Calculated properties

We ran r2SCAN meta-GGA on cubic Ca4H5F3 in P-43m and found that its incompressibility is 61 GPa.
We ran rev-vdW-DF2 on Y2PdRh in P4/mmm (remark: without LO-TO splitting) and found that its highest phonon wavenumber at q = 0 (without LO–TO splitting) is 200 cm⁻¹.
We ran SevenNet-0 (machine-learned potential) on orthorhombic Sb4O4TeS in Cmmm and found that its cell volume per atom is 17.8 Å3/atom.
We ran PET-OMAD-S (machine-learned potential) on TiNbNi2Zn2 in P-3m1 and found that its lowest ω_opt(Γ) (< 0 if imaginary) is 92.31 cm⁻¹.
We ran MACE-MPA-0 (machine-learned potential) on orthorhombic Mn2GeSe4 in Cmmm (remark: not the ground state) and found that its lowest ω_opt(Γ) (< 0 if imaginary) is 61.19 cm⁻¹.
When SrZnO2 in P3121 is calculated with BEEF-vdW, the electron effective mass is 0.37 m0.
When cubic ScAgCuIn in F-43m ((001) plane strained biaxially by +2%, remaining dimensions unchanged) is calculated with HISS, the calculated energy gap is 0.00 eV.
We ran r2SCAN meta-GGA on rhombohedral CaZn2WO6 in R3 and found that its average high-frequency dielectric constant is 4.494, its direction-averaged n(0) is 2.120 and its refractive index difference ne − no is -0.046.
When trigonal Na3ClF2 in P-3m1 is calculated with GGA-PBEsol, the electron effective mass is 0.52 m0.
We ran GGA-PBEsol on tetragonal Be2CuAlTe4 in I-42m (under an applied pressure of 3 GPa) (remark: without LO-TO splitting) and found that its highest phonon wavenumber at q = 0 (without LO–TO splitting) is 498 cm⁻¹.
We ran r2SCAN meta-GGA on rhombohedral Y3Lu3WO12 in R3 (remark: doubtful) and found that its electron effective mass is 5.20 m0.
When rhombohedral CdAt2 in R-3m (under an applied pressure of 2 GPa) is calculated with HSE06+D3, the lowest ω_opt(Γ) (< 0 if imaginary) is 42.42 cm⁻¹.
When rhombohedral GaAu2Sb in R-3m is calculated with LAK, the density of states N(E) averaged over approximately EF ± 0.2 eV is 0.406 states/eV per atom and the mean magnitude of the group velocity on the Fermi surface is 11.54 10⁵ m/s.
When Ti2Ru3Al in P4/mmm (+3.6% biaxial strain in the (001) plane) is calculated with SevenNet-l3i5 (machine-learned potential), the cell volume per atom is 14.9 Å3/atom.
We ran TM on tetragonal TaSi in I41md and found that its ΔEf is -0.22 eV per atom.
When trigonal SrBeSbH in P3m1 (ε_[0001] = +3%, uniaxial) is calculated with HSE06 hybrid DFT (remark: without LO-TO splitting), the highest phonon wavenumber at q = 0 (without LO–TO splitting) is 1470 cm⁻¹.